{"compound": "In-Ga-Zn oxide (amorphous, 2:1:1 metal atomic ratio)", "system": "O atom (bonded to 2 In and 2 Ga; to 1 In and 2 Ga without the defect; 2.58 Å from the defect) at interstitial H (charge -1; as H on metal; nearest metals Ga at 1.8 Å, In at 2.1 Å, Zn at 2.6 Å, Zn at 2.7 Å and In at 3.0 Å)", "method": "r2SCAN meta-GGA", "remark": "not checked against measurements; a learned potential made the glass; usually not the lowest form at this charge; without the cell's charged background, about 0.2 eV higher per unit of positive charge; with the core hole its sign may differ", "initial-state O 1s binding-energy shift (relative to its element's mean in the defect-free film) [eV]": -0.05, "initial-state O 1s binding-energy shift (relative to the same atom without the defect) [eV]": -0.10}
{"compound": "H2O adsorbed on hydroxylated hexagonal La2O3(0001), with 10.0 OH per nm²", "system": "coverage 0.83 per nm², intact", "method": "r²SCAN+rVV10", "remark": "one of several forms of this termination; the surface is metastable, as it has a lower form", "shortest bond from adsorbate O to surface La [Å]": 2.81, "shortest hydrogen bond (O-H···O, from the adsorbate's H to the acceptor) [Å]": 1.41, "largest change in O-H bond length on adsorption [Å]": 0.113}
{"compound": "the gas-phase reaction Zr(OiPr)4 → Zr(OH)(OiPr)3 + propene", "method": "PBE0-D3(BJ)", "magnitude of the transition state's imaginary frequency [cm-1]": 1799, "C-H distance in the transition state (breaking bond) [Å]": 1.309, "O-C distance in the transition state (breaking bond) [Å]": 2.024, "O-H distance in the transition state (forming bond) [Å]": 1.349}
{"compound": "the gas-phase dissociative electron attachment e⁻ + C5F12 → n-C3F7 + C2F5⁻", "system": "parent molecule: perfluoropentane", "method": "B2GP-PLYP-D3(BJ)//ωB97X-D3(BJ)", "remark": "not checked against measurements", "thermochemical threshold energy at 0 K [eV]": 1.72}
{"compound": "α-cristobalite SiO2(101) with 4.9 single silanols per nm²", "system": "loss peak (mostly the O-H stretch of OH bonded to Si; the higher in wavenumber of 2 such) in the infrared difference spectrum (after less before, reacting groups only, field normal to the surface, 20 cm-1 line width) of the step O-SiH2I* + H2O → O-SiH2(OH)* + HI (earlier: SiH2I2 binds at O-H and loses I as HI), 1.6 nm² cell", "method": "r²SCAN+rVV10", "remark": "not checked against measurements; the product may have lower forms", "infrared intensity lost (per cell, as that of one line of the same height) [km/mol]": 38}
{"compound": "amorphous Si3N4 with 4.3 NH2 and 4.3 NH per nm²", "system": "reaction Mo(CO)6 → Mo(CO)5* + CO at a full inhibitor layer of benzotriazole (bound by benzotriazole + NH2* → C6H4N3* + NH3; 3.4 per nm²), less one molecule per cell,, 1.16 nm² cell, gas at 10 Pa", "method": "transition-state theory on optB88-vdW//r²SCAN+rVV10", "remark": "not checked against measurements; its edge-sharing tetrahedra may be unusually reactive; one patch of a glass that a learned potential made; the slab has a lower form; with estimated vibrations", "log10 of the net rate per site in s⁻¹, ignoring competing reactions (150 °C)": -9.0, "log10 of the net rate per site in s⁻¹, ignoring competing reactions (250 °C)": -7.5, "log10 of the net rate per site in s⁻¹, ignoring competing reactions (350 °C)": -6.4}
{"compound": "the gas-phase reaction Ge(iBu)4 → Ge(iBu)3 + iBu", "method": "ωB97M(2)//PBE0-D3(BJ)", "bond dissociation enthalpy at 298 K [kJ/mol]": 332.7}
{"compound": "gaseous Fe(CO)4(NH3)⁻", "system": "doublet, in loosely held pieces, anion of: amminetetracarbonyliron", "method": "ωB97X-D3(BJ)", "Hirshfeld charge on the Fe atom [e]": -0.15, "Hirshfeld spin population on the Fe atom": 0.83}
{"compound": "CH₃C(CH₃)OH* dissociation to CH₃C(CH₃)O* + H* at the (111) surface of rhodium", "method": "r²SCAN+rVV10//rev-vdW-DF2", "remark": "not checked against measurements; the slab's lower magnetic state isn't used", "reaction energy (each species adsorbed separately) [eV]": -0.36}
{"compound": "single Ir atom on free-standing monolayer 1H-MoTe₂ with a single Mo vacancy", "system": "at its most stable site", "method": "r²SCAN+rVV10", "distance from the sheet's mid-plane [Å]": 0.00, "Bader charge of Ir [e]": -0.49, "Hirshfeld moment of Ir [μB]": 0.12, "net spin moment [μB]": 1, "shortest Ir-Te distance [Å]": 2.61}
{"compound": "dimerized Ge(100)-(2×1) slab with one Ge–OH and one Ge–H bond per dimer (all Ge–OH on the same side of the row)", "system": "band of the bend of GeH bonded to three Ge (2 modes per cell) at the reacting site after the step O-H* + MoO2Cl2 → O-MoO2Cl* + HCl, lateral cell size 1.3 nm²", "method": "r²SCAN+rVV10", "remark": "the product may have lower forms", "harmonic wavenumber (intensity-weighted mean) [cm-1]": 557, "harmonic wavenumber with D in place of H [cm-1]": 397}
{"compound": "a 5-atom Pt cluster on monolayer WS2", "system": "lowest form found, unreacted with the surface", "method": "GGA-PBEsol", "remark": "the same calculation in r2SCAN+rVV10 missed its lab check", "binding energy per atom against isolated adatoms (positive if bound) [eV]": 0.98, "energy to detach one atom as an isolated adatom [eV]": 1.24, "energy per atom relative to the bulk metal [eV]": 2.11, "energy to split into adsorbed clusters of 3 and 2 atoms [eV]": 2.90}
{"compound": "clean (0001) facet of Ru", "system": "reaction Ru(tmm)(CO)3 → Ru(tmm)(CO)2* + CO* (Ru(tmm)(CO)3 = tricarbonyl(trimethylenemethane)ruthenium) at a full inhibitor layer of (dimethylamino)trimethylsilane (bound by SiMe3(NMe2) → SiC5H14N* + ½ H2; 1.9 per nm²), less one molecule per cell,, cell footprint 1.57 nm², gas pressure set to 10 Pa", "method": "transition-state theory on rev-vdW-DF2//r²SCAN+rVV10", "remark": "not checked against measurements; no saddle was found; the product can fall back, so it assumes a further step that takes 1 s; the products lie above the transition state; with estimated vibrations", "log10 of the net rate per site in s⁻¹, ignoring competing reactions (150 °C)": -4.1, "log10 of the net rate per site in s⁻¹, ignoring competing reactions (250 °C)": -3.3, "log10 of the net rate per site in s⁻¹, ignoring competing reactions (350 °C)": -2.8}
{"compound": "Ge–O bond cleavage in GeCl(OH)₂-OGeH₃ (a cluster model of GeO₂) by HF together with H₃O⁺ in aqueous solution", "system": "associative route in 1 M pre-associated etchant with 3 extra explicit solvent waters", "method": "ωB97M-V/C-PCM//B3LYP-D4", "remark": "this method missed its lab check", "Gibbs energy of the reactant complex relative to the separated reactants (25 °C) [kJ/mol]": 34.6, "Gibbs energy of the first transition state relative to the separated reactants (Ge-F forms and H transfer, 25 °C) [kJ/mol]": 49.5, "Gibbs energy of the first intermediate relative to the separated reactants (adduct, 25 °C) [kJ/mol]": 34.1, "Gibbs energy of the second intermediate relative to the separated reactants (adduct, 25 °C) [kJ/mol]": -0.8, "Gibbs energy of the third transition state relative to the separated reactants (Ge-O breaks, 25 °C) [kJ/mol]": 28.8, "Gibbs energy of the product complex relative to the separated reactants (25 °C) [kJ/mol]": 21.7}
{"compound": "(2×1)-reconstructed Si₀.₅Ge₀.₅(100) surface with each dimer atom terminated by one chlorine atom", "system": "etch step (*Ge)SiCl3 + *Ge-Cl → *Ge-*Ge + SiCl4(g), where the two that stay were already bonded before the step (SiCl4 leaving, with a neighbour's Cl; once the site has reacted with 2 HCl), scission of the 2.43 Å bond at the Si with starting bonds Si-Cl 2.03, 2.03, 2.04 Å and Si-Ge 2.43 Å, in-plane cell area 1.22 nm²", "method": "transition-state theory on rev-vdW-DF2//r²SCAN+rVV10", "remark": "r2SCAN+rVV10 missed its lab check on barriers; includes the strain of a crowded layer; one random arrangement of the alloy", "log10 of the rate constant of crossing the barrier in s⁻¹ (25 °C)": -2.7, "log10 of the rate constant of crossing the barrier in s⁻¹ (250 °C)": 4.1, "log10 of the rate constant of crossing the barrier in s⁻¹ (600 °C)": 7.7}
{"compound": "•Si≡Si3 defect near the HfSiO₄/Si(001) interface", "system": "0.6 Å into the Si from interface 1, the upper (001) face of Si against HfSiO4, total charge 0, reaction: Si• + H2 → Si-H + H", "method": "RPBE", "remark": "one path at one site in one model; the released atom ends up bonded, not free; the same calculation in HSE06 missed its lab check", "forward barrier [eV]": 1.12}
{"compound": "one Re atom on free-standing monolayer h-BN with a single N vacancy", "method": "HSE06+rVV10 on r²SCAN+rVV10 geometries", "remark": "the same calculation in r2SCAN+rVV10 missed its lab check; a second code binds it more weakly", "binding energy (at its deepest site, against the free atom, positive if bound) [eV]": 5.33, "energy relative to the free atom (at the transition state for passing through) [eV]": -1.47}
{"compound": "gas-phase dissociative electron attachment e⁻ + MoO2Cl2(SMe2) → MoO2Cl(SMe2) + Cl⁻", "method": "ωB97M-V//ωB97X-D3(BJ)", "remark": "not checked against measurements", "thermochemical threshold energy at 0 K [eV]": -0.37}
{"compound": "free pair of neutral niobium and technetium atoms", "system": "pair potential normalized to the Coulomb repulsion of the bare nuclei, lowest electronic state obtained", "method": "scalar-relativistic r²SCAN", "remark": "not checked against measurements", "screening function (0.3 Å apart)": 0.124, "screening function (0.35 Å apart)": 0.0986, "screening function (0.4 Å apart)": 0.0800, "screening function (0.45 Å apart)": 0.0631, "screening function (0.5 Å apart)": 0.0505, "screening function (0.6 Å apart)": 0.0340}
{"compound": "Fe_Ti–V_O pair at a (100)-oriented 180° domain wall of tetragonal BaTiO₃", "system": "lattice parameters a and b constrained to those of SrTiO₃, defect pair with q = +1 at (0.5, 0.5, 0.5) and (0.5, 0.5, 0) in nonpolar parent coordinates, areal pair density 1/(65 Å²), migrating wall held planar", "method": "r²SCAN on r²SCAN+rVV10 geometries", "remark": "not checked against measurements; the defect partly reverses its neighbours; uncorrected for its images' field, which can attract the wall", "barrier for the wall to step through the defect (easier direction) [eV]": 0.146, "barrier for the wall to step through the defect (harder direction) [eV]": 0.147, "highest overall climb for the wall to pass the defect (easier direction) [eV]": 0.335, "highest overall climb for the wall to pass the defect (harder direction) [eV]": 0.363}
{"compound": "C absorbed interstitially just under the Si-terminated CoSi₂(111) surface", "system": "energetically most favourable site up to 2.58 Å into the slab, at 2.0 C atoms per square nanometre", "method": "r²SCAN+rVV10 on rescaled rev-vdW-DF2 geometries", "remark": "the same calculation in rev-vdW-DF2 missed its lab check on pure metals; the thin clean slab is slightly more stable with its upper planes slid", "absorption energy (C taken from gaseous CH4 minus 2 H2, negative if exothermic) [eV]": 3.20, "energy relative to C on the surface [eV]": -0.27}
{"compound": "bare W(110)", "system": "reaction [CH3S]* + MoCl5 → Cl* + [CH3S]MoCl4* at a full inhibitor layer of methanethiol (bound by MeSH → CH3S* + ½ H2; 8.1 per nm²), 1.48 nm² cell", "method": "rev-vdW-DF2//r²SCAN+rVV10", "remark": "not checked against measurements; a lower path may exist; from a constrained structure, not a true saddle", "transition-state energy (relative to the separated reactants) [eV]": 0.87}
{"compound": "the intermediate in the aqueous oxidation of the Si-H bond of Si(OH)2F-H by peracetic acid", "system": "3 further explicit waters, etchant at 1 mol/L, multistep oxidation; at this point: adduct", "method": "B3LYP-D4/C-PCM", "Si-H distance (bond to the leaving group) [Å]": 1.477}
{"compound": "amorphous In-Zn mixed oxide with a molar In-to-Zn ratio of 2:1", "system": "Zn atom (bonded to 4 O at 1.91 to 2.09 Å), non-defective cell, melt-quench realization 2", "method": "r2SCAN meta-GGA", "remark": "such values missed their lab check; a learned potential made the glass", "quadrupole coupling C_Q of ⁶⁷Zn [MHz]": 23.9, "field-gradient asymmetry η": 0.77}